Computed values

formula & space group & case & theory & VBM depth below vacuum [eV] \\
\hline
AcZnAsO & P4/nmm & (100) surface, 8.3 Å film & DFT (r2SCAN) & 3.8 \\